First-principles data

Ti₂NbMo₃ (C2), point defect Hf_{Mo} (next to 6 Mo, 4 Nb and 4 Ti), 1 in 12
functional: r2SCAN+rVV10
average DOS within approximately ±0.4 eV of the Fermi level: 0.974 states/eV per atom

Ni₈Te (I4/mmm), (001) surface plane, 7.2 Å film
functional: SevenNet-0 (machine-learned potential)
surface energy: 1.45 J m⁻²

Y₃ScRh₄Te₄ (P4̄3m)
functional: GGA-PBEsol
cell volume per atom: 21.9 Å3/atom

Hf2Rh2Au (P4/mbm), (100) surface, 11.0 Å film
functional: r²SCAN
average distance from each atom to its closest neighbor: 2.699 Å
distance between the top and bottom atomic planes of the slab: 10.13 Å
closest atom–atom distance: 2.610 Å

Ca2RhN2 (I4/mmm), neutral Ca-on-Rh antisite, 25-atom cell, from the pure elements
functional: r²SCAN
formation energy: 0.18 eV

Hg₂ZnSeTe₂ (Cm), (010) surface plane, 6.6 Å film
functional: MS1
EA: 4.08 eV

Mg₂MnGaN₄ (Pmn2₁), neutral point defect Va_{N} (site 2 of 3), 32-atom cell
functional: r²SCAN
average outward displacement of the defect's nearest neighbors: -0.028 Å
maximum displacement of a host atom from its unrelaxed position: 0.197 Å

Zr2N2O (I4/mmm), (100) surface, 6.0 Å film
functional: HSE
EA: 1.81 eV

TiMoN (P4/nmm), point defect W_{Mo}, 1 in 8
functional: GGA-PBEsol
average DOS within approximately ±0.4 eV of the Fermi level: 0.576 states/eV per atom

RuRh₇Pt₄ (P3̄m1)
functional: HSE12s+SOC
average DOS within approximately ±0.4 eV of the Fermi level: 0.971 states/eV per atom

LaScCu₄ (Cmmm), point defect Co_{Cu}, 1 in 16
functional: N12
remark: doubtful: it includes the strain energy of another functional's geometry
substitution energy: 0.09 eV

Ta6Nb2CN3 (P2/m), neutral N vacancy (site 1 of 3), 24-atom cell
functional: r²SCAN
average DOS within approximately ±0.4 eV of the Fermi level: 0.489 states/eV per atom